gas-phase reaction NiMe2(cod) → NiMe2 + cod, cod: 1,5-cyclooctadiene | CCSD(T)//PBE0-D3(BJ) (remark: not checked against measurements; a ground state's spin is unsure; a large T1 diagnostic) | bond dissociation enthalpy at 298 K 230.9 kJ/mol
alpha-quartz silica, vacancy-S pair (V_Si–S_O), charge +2, atom: O with 1 S at 1.57 Å and 1 Si at 1.71 Å, 1.5 Å from the defect | HSE06 ΔSCF on r²SCAN geometries (remark: such values missed their lab check; an unsure alignment) | core-level O 1s binding-energy shift (relative to the perfect crystal) 2.94 eV
an isolated pair of neutral Ca and Pd atoms, lowest electronic state found, positive if the Pd end is positive | scalar-relativistic r²SCAN | dipole moment (0.25 Å apart) 0.97 D | dipole moment (0.3 Å apart) -0.01 D | dipole moment (0.35 Å apart) -1.56 D | dipole moment (0.4 Å apart) -3.69 D | dipole moment (0.45 Å apart) -4.65 D | dipole moment (0.5 Å apart) -3.39 D
clean GaN(10-10) with one Sc atom substituted at the nearest same-type surface site not bonded to the reaction site, reaction NH3(g) → NH2* + H* (dissociative adsorption; NH2 goes to the Ga atom and H to the N atom) at two bonded surface atoms (bare Ga and bare N), 1.32 nm² supercell | r²SCAN+rVV10 (remark: the adsorbed state is at another site) | zero-point correction to the activation barrier (from the adsorbed state) -0.15 eV | zero-point correction to the adsorption energy before reaction 0.11 eV
gaseous RhH(CO), name: carbonylhydridorhodium | CCSD(T)//ωB97X-D3(BJ) (remark: not checked against measurements) | vertical ionization energy 8.31 eV | adiabatic ionization energy 8.24 eV | vertical electron affinity 0.60 eV | adiabatic electron affinity 1.29 eV | anion vertical detachment energy 2.36 eV
electron-impact fragmentation of RhH(OAc)2 gas into the cation Rh(OAc)2⁺ and the atomic anion H⁻ | ωB97M-V//ωB97X-D3(BJ) (remark: not checked against measurements; a ground state's spin is unsure) | thermochemical threshold energy at 0 K 10.40 eV
Si-terminated ZrSi2(021) with one Si atom in the surface plane replaced by Al, axes c < a < b | RPBE on rescaled rev-vdW-DF2 geometries (remark: the same calculation in rev-vdW-DF2 missed its lab check on pure metals) | substitution energy (Al taken from solid Al, Si returned to solid Si) 0.56 eV | segregation energy (from the like site 5.6 Å deep, negative if this site is favored) 0.04 eV
non-crystalline Si3N4 with 4.3 surface NH2 and 4.3 surface NH per square nanometer, MoO2Cl2 adsorbed on a full inhibitor layer of butyltrihydroxysilane (bound by Si(nBu)(OH)3 + NH2* → SiC4H11O3* + NH3; 3.4 per nm²), surface cell area 1.16 nm² | transition-state theory on HSE06-D3(BJ)//r²SCAN+rVV10 (remark: not checked against measurements; one patch of a glass that a learned potential made; the slab has a lower form; with estimated vibrations) | log10 of the rate constant of molecular desorption in s⁻¹ (250 °C) 12.5
hexagonal molybdenum phosphide (MoP) (space group P-6m2, no. 187), Cu diffusion via vacancies, substitutional on the Mo site, paired with V_Mo | optB86b-vdW on r²SCAN geometries (remark: the same calculation in r2SCAN missed its lab check; a structure wasn't relaxed in its final electronic state; a saddle isn't fully relaxed) | activation energy of diffusion at a fixed vacancy concentration 3.60 eV
H⁺ fragment ion production via e⁻ + OCH3 → HCHO + H⁺ + 2e⁻ in the gas phase, parent molecule: methoxy radical | CCSD(T)//ωB97X-D3(BJ) (remark: not checked against measurements) | thermochemical threshold energy at 0 K 14.45 eV
tetragonal germanium dioxide, H substituting for O (H_O) | r²SCAN with HSE06 band edges (remark: a further charge may be stable; this method missed its lab check) | highest stable charge 1 e | lowest stable charge 0.00 e
V_O + H near the interface of a-Al2O3 on a-InGa3Zn2O8, in the amorphous Al2O3, 0.7 Å away from interface 1 | TASK (remark: one site in one model; the passivant doesn't stay bonded at the defect; includes a wider rearrangement of the stack; the same calculation in HSE06 missed its lab check) | transition level above valence band of amorphous InGa3Zn2O8 (+3/+1) 1.98 eV